Computed values

At the SevenNet-0 (machine-learned potential) level, Li2SnGeSe3S [Cm, No. 8] (biaxially strained by -1.6% in the (100) plane) shows an energy relative to the unstrained structure of 2.059 meV atom⁻¹ and a half-trace of the in-plane stress tensor (compression negative) of -0.837 GPa.

At the HSE level, vacancy-ordered double perovskite cesium hafnium bromide [Fm-3m, No. 225] (starting from the I4/m structure) shows a calculated lowest direct band-gap energy E_dir of 4.404 eV.

According to GGA-PBEsol, RbCdYCl6 [P312, No. 149] (remark: doubtful) has a reciprocal of the direction-averaged inverse hole effective mass of 4.939 m_0.

At the PET-OMat-S (machine-learned potential) level, ScAuCu [Cmcm, No. 63] (remark: without LO-TO splitting) shows a highest-frequency Γ mode without LO–TO splitting of 216 1/cm.